Formula & Symmetry & Method & Volume per atom [Å^3/atom] \\
\hline
B1 Pt2 Rh4 Sn2 & I4/mmm, #139 & DFT (r2SCAN) & 15 \\